Computed values

1. MoN (space group Pnma, #62), interstitial C diffusion, at the rate-limiting saddle point for three-dimensional migration, C adjacent to 2 N and 3 Mo, while at equilibrium C replaces one N and pushes it off its site: r²SCAN lower C vibrational frequency ħω normal to the jump path in a rigid host lattice 51 meV, ħω of C (stiffer of two modes perpendicular to the path, fixed host) 137 meV